crystal & method & remark & maximum I-Si bond length within the adsorbate [Å] & internal Si-H bond length of the adsorbate [Å] \\
\hline
SiHI₃ adsorbed on Si-terminated t-MoSi₂(112) & rev-vdW-DF2 & a pose with a barely broken bond is lower; some starts fell apart, so it may be short-lived & 2.49 & 1.49 \\